First-principles data

1. AlCl₃ (C2/m, no. 12): LDA CBM effective mass 1.02 m₀
2. Li2AgAlN2 (Pmn21), at 12 GPa: SCAN CBM effective mass 0.40 m₀
3. Ba₂ZrGeO₆ (Amm2, no. 38): optB86b-vdW CBM effective mass 0.36 m₀
4. Zr₂SiN₄ (Pm, no. 6): LDA CBM effective mass 0.94 m₀
5. Pb₂HfZrO₆ (P4mm, no. 99): PBE CBM effective mass 0.32 m₀
6. Zr₃N₂O₃ (Cmc2₁, no. 36), biaxially strained by -2.25% in the (001) plane: AM05 CBM effective mass 1.06 m₀
7. ScGe2SbTe5 (P3m1): r²SCAN+rVV10 (remark: doubtful) CBM effective mass 0.31 m₀
8. ZrSi₄C₅ (R3m, no. 160): GFN1-xTB (tight binding) CBM effective mass 3.58 m₀
9. MgCd₂Zn₅S₈ (P3m1, no. 156): PBE CBM effective mass 0.17 m₀
10. ordered Mg₀.₅Zn₀.₅O (P3m1, no. 156): PBE CBM effective mass 0.25 m₀
11. Ca₂ZrSnO₆ (I4/m, no. 87): optB88-vdW CBM effective mass 0.57 m₀
12. CaC2-type BaO₂, +1% [100] uniaxial strain: PBEsol CBM effective mass 0.56 m₀
13. W₂MoO₉ (Cmmm, no. 65), strained +1.5% in shear between [001] and [010]: PBEsol (remark: doubtful: the gap is so narrow that the bands may be inverted) CBM effective mass 0.22 m₀
14. YSeH (P-6m2), +1% biaxial strain in the (0001) plane: mBJ+SOC CBM effective mass 0.31 m₀
15. MgScGaO4 (R3m), +3% biaxial strain in the (0001) plane, other dimensions held: r²SCAN CBM effective mass 0.42 m₀
16. cubic perovskite CaHfO₃: rVV10 CBM effective mass 0.38 m₀